Calculated properties

[rev-vdW-DF2] gaseous Mg2(NiPr2)2(tBu)2, from the crystal structure (P21/c, Z = 4, primitive cell): dipole moment magnitude = 0.77 D, mean r(Mg–C) = 2.155 angstrom, mean r(Mg–N) = 2.115 angstrom, mean Mg–Mg distance across the bridging ligands = 2.908 angstrom
[r²SCAN ΔSCF on r²SCAN+rVV10 geometries] bare α-Al2O3(1-102), O atom (bonded to H and C, and to Al of the surface; donating an H bond to O) of intact adsorbed EtOH, coverage 0.82 per nm²: BE(O 1s) relative to E_vac of the surface prior to adsorption (single-line experimental calibration) = 538.63 eV, binding energy offset of the oxygen 1s photoemission peak from the substrate's own peak = 2.62 eV, initial-state part of BE(O 1s) − BE(substrate O 1s) = 1.94 eV, final-state (screening) contribution to the O 1s binding energy shift from the substrate line = 0.68 eV
[transition-state theory with Eckart tunneling on PBE0-D3(BJ)//ωB97X-D3(BJ)] gas-phase protolytic ligand exchange between RuF5 and CH3CH(CH3)OH forming Ru(CH3CH(CH3)O)F4 and HF (remark: the same calculation in ωB97M-V missed its lab check on rates; in ωB97M-V at 300 °C it's limited by collisions, so only an upper bound; overstated, as the saddle lies below the reactants): log10 of the bimolecular rate constant in cm³/(molecule·s) at 100 °C (high-pressure limit) = -9.5, log10 of the bimolecular rate constant in cm³/(molecule·s) at 200 °C (high-pressure limit) = -9.4, log10 of the bimolecular rate constant in cm³/(molecule·s) at 300 °C (high-pressure limit) = -9.4, log10 of the bimolecular rate constant in cm³/(molecule·s) at 400 °C (high-pressure limit) = -9.4
[GGA-PBEsol] Rh(111) with no preadsorbed species, band of the symmetric Rh-O stretch of O bonded to C and three Rh (mixed with the skeletal bend at Rh bonded to O and 9 Rh; one mode per cell) at the reacting site before the step OMe* + H* → MeOH (earlier: MeOH dissociates at a bond to H), 1.0 nm² surface cell (remark: not checked against measurements): infrared intensity I⊥ (per cell, field perpendicular to the surface plane) = 0.7 km/mol
[HSE] Mg on Ga's site with added H near the interface of pseudomorphic Al0.25Ga0.75N on GaN(0001), 3.7 Å into the GaN from interface 1, the Ga face, (0001), of GaN against Al0.25Ga0.75N (remark: one site in one model; not checked against measurements): E_pass (vs. H2 molecules, EF at GaN midgap, exothermic if negative) = -0.06 eV
[r²SCAN] β-Ga2O3 in C2/m, Li on Ga's site next to Li on Ga's site, charge 0, on the Ga site with 4 O at 1.84 to 1.87 Å, atom: Li with 4 O at 1.85 to 2.05 Å, part of the defect: QTAIM atomic charge of Li in the ground state = 0.86 e
[HSE06 on r²SCAN geometries] amorphous InGaZnO_x (In/Ga/Zn molar ratio 5/1/6), O atom (bonded to 2 In and 1 Ga; to 3 In without the defect; 3.32 Å from the defect) at interstitial H (charge +1; as a hydroxyl; nearest metals Zn at 2.4 Å, Zn at 2.4 Å, In at 2.6 Å, Ga at 2.7 Å and In at 2.9 Å) (remark: such values missed their lab check; a learned potential made the glass): nuclear quadrupole coupling constant C_Q of ¹⁷O = 5.00 MHz
[HSE06 (relaxed in HSE06) + transition-state theory with r²SCAN prefactors] low-density amorphous InGaZnO4 (mass density 5.24 g/cm³) containing an H_i defect, number of atoms: 168, sample index: 2 (remark: a learned potential made the glass; the activation energy is too high, to judge by measurements): common logarithm of the defect's effective diffusion coefficient in cm² s⁻¹, 100 °C, EF = EC, trapping at charge -1 included = -14.7, common logarithm of the defect's effective diffusion coefficient in cm² s⁻¹, 200 °C, EF = EC, trapping at charge -1 included = -12.1, common logarithm of the defect's effective diffusion coefficient in cm² s⁻¹, 300 °C, EF = EC, trapping at charge -1 included = -10.5, common logarithm of the defect's effective diffusion coefficient in cm² s⁻¹, 400 °C, EF = EC, trapping at charge -1 included = -9.3
[r²SCAN] interstitial O2 in amorphous In-Ga-O (In:Ga = 1:5), charge -1, as a superoxide ion, with O bonded to Ga at 2.20 Å, and O bonded to Ga at 2.14 Å (remark: a learned potential made the glass): d(O–O) = 1.323 angstrom, highest harmonic vibrational frequency of the defect atoms (host fixed) = 1186 cm^-1, Bader charge averaged over those O atoms = -0.41 e
[DD-r²SCAN] zinc-blende SiGe in F-43m, B on Si's site next to a vacancy of Si, an ordered alloy, net spin 0 μB at charge +1 and 1 μB at charge 0 (remark: the same atoms are lower as another defect; the carrier changes its orbital on the way; such barriers missed their lab check, and real ones can be far lower): Marcus electron-capture barrier, q = +1 = 2.22 eV, height of the crossing point above the initial-state minimum in the configuration coordinate diagram, hole capture at q = 0 = 0.00 eV, nonradiative hole capture barrier in the Marcus approximation, charge state 0 before capture = 0.00 eV
[PBEsol on r²SCAN geometries] IrO2 in P42/mnm, dissolved Hf, rich limits set by the pure elements or spontaneous vacancies, ignoring other compounds (remark: the same calculation in r2SCAN missed its lab check; this route is in doubt): activation energy for Ir-vacancy-mediated diffusion at equilibrium under Ir-rich conditions, referenced to the most stable site = 7.64 eV, activation energy for Ir-vacancy-mediated diffusion at equilibrium under O-rich conditions, referenced to the most stable site = 4.98 eV
[optB88-vdW//rev-vdW-DF2] Si3H8 adsorbed on silicon-terminated IrSi(011) (lattice axes b < a < c) with a precoverage of 8.9 Cl per nm², supercell area of 1.57 nm² (remark: the same calculation in rev-vdW-DF2 missed its lab check on clean surfaces): adsorption energy E_ads (negative = bound) = -0.56 eV
[PBEsol on HSE06 geometries] wurtzite aluminium nitride in P63mc, #186, Mo-on-Al substitution, charge +2, spin 1/2, about Cs symmetry, nucleus: Mo with 4 N at 1.88 to 1.95 Å, part of the defect and with the most spin: net unpaired spin inside the atomic Voronoi polyhedron = 0.696 electrons
[PW6B95-D3(BJ)//ωB97X-D3(BJ)] the reactant complex of the gas-phase protolysis MoO(OH)3Cl + H2O → MoO(OH)4 + HCl, singlet (remark: not checked against measurements): ΔH_298 with respect to the isolated reactants = -45.9 kJ/mol
[optB86b-vdW on r²SCAN geometries] Ti2AlC in P63/mmc, Pd migration by the vacancy mechanism, on Al's site, paired with a vacancy of Al (remark: the same calculation in r2SCAN missed its lab check; diffusion in real samples may be far faster): diffusion activation energy at the equilibrium vacancy concentration, bulk Al reference = 3.70 eV
[r²SCAN+rVV10] w-Al0.67Sc0.33N(0001) capacitor (Pt(111) electrodes, shorted, V = 0), 8 cation planes thick, ordered alloy with zigzag chains of the rarer cation, fcc Pt strained to fit the film, abrupt single-domain model, polarized from bottom to top, with one N vacancy in the layer of cation plane 7 from the bottom, one per 55 Å², neutral cell, planes counted from the interface that the polarization points away from (remark: not checked against measurements): cation–anion polar displacement along the film normal in cation plane 7 = 0.54 angstrom, cation–anion polar displacement along the film normal in cation plane 8 = 0.64 angstrom